DFT results

| Formula | Method | Remark | Thermochemical threshold energy at 0 K [eV] |
|---|---|---|---|
| BI⁺ + Cl + 2e⁻ channel in electron ionization of gaseous BClI | ωB97M-V//ωB97X-D3(BJ) | not checked against measurements | 12.95 |
| gas-phase ion-pair formation e⁻ + IrMe3 → IrMe2⁺ + CH3⁻ + e⁻ | CCSD(T)//ωB97X-D3(BJ) | not checked against measurements; includes a large, rough spin-orbit shift | 10.60 |
| the gas-phase dissociative ionization e⁻ + ZnCpEt → ZnEt⁺ + Cp + 2 e⁻ | PBE0-D3(BJ)//ωB97X-D3(BJ) | not checked against measurements | 9.92 |
| dissociative electron capture by gaseous PbS2 to give PbS + S⁻ | CCSD(T)//ωB97X-D3(BJ) | not checked against measurements | -0.33 |